Calculated properties

Within DFT (PBEsol), atomic oxygen adsorbed on the (110) surface of cubic ruthenium aluminide (RuAl) (No. 221) (unreconstructed, with the step along [1-11], on the vicinal (5 4 -1) surface with terraces 10.9 Å wide, one O per 10.3 Å of step, with O at the step, bonded to 1 Al of the step's foot, 1 Ru of the terrace, 1 Ru of the step's foot and 1 Ru of the step's edge) (remark: not checked against measurements; on a coarse k-mesh; may be a saddle) is found to have a relative energy (lowest-energy step site set to zero) of 0.36 eV.